Calculations on La4MnOS6 [#186] with r2SCAN (remark: not the ground state) yield an enthalpy of formation of -2.5 eV per atom.

With PBE, we obtain for ScGaN2 [#33] an enthalpy of formation of -1.0 eV per atom.

Calculations on BiSbSeTe2 [#12] with LDA (remark: doubtful: it includes the strain energy of another functional's geometry) yield an enthalpy of formation of -0.2 eV per atom.

Calculations on Ge2SbInSe5 [#156] with PBE (remark: doubtful: it includes the strain energy of another functional's geometry) yield an enthalpy of formation of -0.3 eV per atom.